First-principles data

[rVV10] tetradymite-type Bi2Se2Te, biaxially strained by +1.5% in the (0001) plane: lowest zone-center optical phonon frequency (negative if imaginary) = 40.62 cm⁻¹
[r²SCAN] tetragonal bismuth(III) oxybromide (space group No. 129): lowest zone-center optical phonon frequency (negative if imaginary) = 53.49 cm⁻¹
[r²SCAN] GeInF5 (space group No. 15): lowest zone-center optical phonon frequency (negative if imaginary) = 14.91 cm⁻¹, mean clamped-ion dielectric constant = 2.574, orientationally averaged refractive index in the long-wavelength limit = 1.605
[DFT-LDA] InSnSb (space group F-43m): lowest zone-center optical phonon frequency (negative if imaginary) = 72.13 cm⁻¹
[MACE-MPA-0 (machine-learned potential)] BC8 elemental silicon, ε = +3% along [001], all other strain components zero: lowest zone-center optical phonon frequency (negative if imaginary) = 118.8 cm⁻¹
[GGA-PBEsol] PbSi5 (space group No. 12), +2.4% biaxial strain parallel to (001), zero out-of-plane strain: lowest zone-center optical phonon frequency (negative if imaginary) = 38.07 cm⁻¹
[SG4] 3R-silver aluminium oxide, +1.5% [0001]/[11-20] shear strain: lowest zone-center optical phonon frequency (negative if imaginary) = 95.89 cm⁻¹, mean clamped-ion dielectric constant = 5.991, orientationally averaged refractive index in the long-wavelength limit = 2.448
[r²SCAN] Sc2InAlN4 (space group No. 166): lowest zone-center optical phonon frequency (negative if imaginary) = 121.4 cm⁻¹, lattice thermal conductivity (κ_xx + κ_yy + κ_zz)/3 at 300 K = 9.138 W/(m·K), κ_L perpendicular to c at 300 K = 10.60 W/(m·K), lattice thermal conductivity parallel to c (300 K) = 6.218 W/(m·K), average κ_L at 300 K (isotopically pure) = 9.146 W/(m·K)